compound, system, theory, remark, result
amorphous In-Zn oxide (In:Zn = 1:1), O atom (of those within 4 Å) whose 1s level changes most at an O vacancy holding two H (charge 0), LAK on r²SCAN geometries, such values missed their lab check; a learned potential made the glass; some sites include a lasting rearrangement of the glass, ¹⁷O C_Q magnitude (mean of 4 sites) 2.36 MHz; lowest absolute value of C_Q(¹⁷O) across 4 sites 1.80 MHz; maximum absolute nuclear quadrupole coupling constant C_Q of oxygen-17 among 4 sites 3.56 MHz; SD (1σ) of abs(C_Q) for ¹⁷O over 4 sites 0.81 MHz
amorphous InGaZnO4 of low density (5.24 g/cm³), O atom (of those within 4 Å) whose 1s level changes most at an O vacancy holding one H (charge +1), LAK on r²SCAN geometries, such values missed their lab check; a learned potential made the glass; some sites aren't minima in HSE06; some sites include a lasting rearrangement of the glass, "¹⁷O C_Q magnitude (mean of 24 sites) 4.02 MHz; lowest absolute value of C_Q(¹⁷O) across 24 sites 1.87 MHz; maximum absolute nuclear quadrupole coupling constant C_Q of oxygen-17 among 24 sites 6.16 MHz; SD (1σ) of abs(C_Q) for ¹⁷O over 24 sites 1.14 MHz; mean absolute ¹⁷O NQCC (C_Q) for the 5 sites with a first coordination shell of 1 Ga and 2 Zn 4.52 MHz; size of the quadrupole coupling C_Q of ¹⁷O (mean over the 6 sites where it's bonded to 1 In, 1 Ga and 1 Zn) 4.73 MHz"
amorphous Ga-Zn mixed oxide with a molar Ga-to-Zn ratio of 1:2, hydroxyl's O at interstitial H (charge +1), HSE06 on r²SCAN geometries, such values missed their lab check; a learned potential made the glass; most sites include a lasting rearrangement of the glass, ¹⁷O C_Q magnitude (mean of 8 sites) 5.92 MHz; lowest absolute value of C_Q(¹⁷O) across 8 sites 4.64 MHz; maximum absolute nuclear quadrupole coupling constant C_Q of oxygen-17 among 8 sites 6.75 MHz; SD (1σ) of abs(C_Q) for ¹⁷O over 8 sites 0.75 MHz
amorphous In-Zn mixed oxide with a molar In-to-Zn ratio of 2:1, O atom (of those within 4 Å) whose 1s level changes most at an O vacancy holding one H (charge -1; with two electrons trapped on metals), HSE06 on r²SCAN geometries, such values missed their lab check; a learned potential made the glass; most sites may ionize in a larger cell; some sites aren't minima in HSE06; most sites include a lasting rearrangement of the glass; most sites are probably less stable than at charge +1, ¹⁷O C_Q magnitude (mean of 4 sites) 3.93 MHz; lowest absolute value of C_Q(¹⁷O) across 4 sites 2.95 MHz; maximum absolute nuclear quadrupole coupling constant C_Q of oxygen-17 among 4 sites 5.57 MHz; SD (1σ) of abs(C_Q) for ¹⁷O over 4 sites 1.19 MHz
amorphous oxide with a metal composition of In:Ga:Zn = 2:1:1, O atom (of those within 4 Å) whose 1s level changes most at an O vacancy (charge 0), HSE06 on r²SCAN geometries, such values missed their lab check; a learned potential made the glass; some sites may ionize in a larger cell; some sites include a lasting rearrangement of the glass, "¹⁷O C_Q magnitude (mean of 27 sites) 3.47 MHz; lowest absolute value of C_Q(¹⁷O) across 27 sites 1.81 MHz; maximum absolute nuclear quadrupole coupling constant C_Q of oxygen-17 among 27 sites 6.22 MHz; SD (1σ) of abs(C_Q) for ¹⁷O over 27 sites 1.32 MHz; mean absolute ¹⁷O NQCC (C_Q) for the 4 sites with a first coordination shell of 2 In and 1 Ga 4.16 MHz; size of the quadrupole coupling C_Q of ¹⁷O (mean over the 5 sites where it's bonded to 2 In, 1 Ga and 1 Zn) 2.95 MHz"
amorphous oxide with a metal composition of In:Ga:Zn = 5:1:6, O atom (of those within 4 Å) whose 1s level changes most at an O vacancy (charge 0), HSE06 on r²SCAN geometries, such values missed their lab check; a learned potential made the glass; some sites may ionize in a larger cell; some sites include a lasting rearrangement of the glass, ¹⁷O C_Q magnitude (mean of 15 sites) 3.16 MHz; lowest absolute value of C_Q(¹⁷O) across 15 sites 1.02 MHz; maximum absolute nuclear quadrupole coupling constant C_Q of oxygen-17 among 15 sites 5.81 MHz; SD (1σ) of abs(C_Q) for ¹⁷O over 15 sites 1.33 MHz
amorphous oxide with a metal composition of In:Ga:Zn = 10:1:1, hydroxyl's O at interstitial H (charge -1; with two electrons trapped on metals), HSE06 on r²SCAN geometries, such values missed their lab check; a learned potential made the glass; most sites may ionize in a larger cell; some sites aren't minima in HSE06; most sites include a lasting rearrangement of the glass; most sites are probably less stable than at charge +1, ¹⁷O C_Q magnitude (mean of 17 sites) 5.87 MHz; lowest absolute value of C_Q(¹⁷O) across 17 sites 4.71 MHz; maximum absolute nuclear quadrupole coupling constant C_Q of oxygen-17 among 17 sites 7.07 MHz; SD (1σ) of abs(C_Q) for ¹⁷O over 17 sites 0.73 MHz; size of the quadrupole coupling C_Q of ¹⁷O (mean over the 4 sites where it's bonded to 2 In) 6.17 MHz; mean absolute ¹⁷O NQCC (C_Q) for the 3 sites with a first coordination shell of 2 In and 1 Zn 5.51 MHz
amorphous Ga2O3, hydroxyl's O at interstitial H (charge -1; with two electrons trapped on metals), HSE06 on r²SCAN geometries, such values missed their lab check; a learned potential made the glass; most sites include a lasting rearrangement of the glass; most sites are probably less stable than at charge +1, ¹⁷O C_Q magnitude (mean of 16 sites) 6.36 MHz; lowest absolute value of C_Q(¹⁷O) across 16 sites 3.87 MHz; maximum absolute nuclear quadrupole coupling constant C_Q of oxygen-17 among 16 sites 7.54 MHz; SD (1σ) of abs(C_Q) for ¹⁷O over 16 sites 0.98 MHz
amorphous oxide with a metal composition of In:Ga:Zn = 2:1:2, hydroxyl's O at an O vacancy holding two H (charge +2), HSE06 on r²SCAN geometries, such values missed their lab check; a learned potential made the glass; some sites aren't minima in HSE06, ¹⁷O C_Q magnitude (mean of 4 sites) 4.42 MHz; lowest absolute value of C_Q(¹⁷O) across 4 sites 3.47 MHz; maximum absolute nuclear quadrupole coupling constant C_Q of oxygen-17 among 4 sites 5.09 MHz; SD (1σ) of abs(C_Q) for ¹⁷O over 4 sites 0.70 MHz
amorphous oxide with a metal composition of In:Ga:Zn = 1:3:2, hydroxyl's O at interstitial H (charge +1), r²SCAN, such values missed their lab check; a learned potential made the glass, mean absolute ¹⁷O NQCC (C_Q) for the 3 sites with a first coordination shell of 1 In and 2 Zn 5.13 MHz
amorphous Ga-Zn mixed oxide with a molar Ga-to-Zn ratio of 2:1, O atom (of those within 4 Å) whose 1s level changes most at an O vacancy (charge 0), r²SCAN, such values missed their lab check; a learned potential made the glass; some sites include a lasting rearrangement of the glass, ¹⁷O C_Q magnitude (mean of 6 sites) 4.87 MHz; lowest absolute value of C_Q(¹⁷O) across 6 sites 3.72 MHz; maximum absolute nuclear quadrupole coupling constant C_Q of oxygen-17 among 6 sites 6.00 MHz; SD (1σ) of abs(C_Q) for ¹⁷O over 6 sites 0.74 MHz
amorphous-phase In2O3, hydroxyl's O at an O vacancy holding two H (charge +2), HSE06 on r²SCAN geometries, such values missed their lab check; a learned potential made the glass, ¹⁷O C_Q magnitude (mean of 4 sites) 5.51 MHz; lowest absolute value of C_Q(¹⁷O) across 4 sites 5.06 MHz; maximum absolute nuclear quadrupole coupling constant C_Q of oxygen-17 among 4 sites 5.87 MHz; SD (1σ) of abs(C_Q) for ¹⁷O over 4 sites 0.38 MHz